Computed values

Within MACE-MPA-0 (machine-learned potential), yttrium dialuminide (#191) (-2% biaxial strain in the (0001) plane) is found to have a frequency of the lowest Γ-point optical mode (negative values denote imaginary frequencies) of 138.8 cm^-1.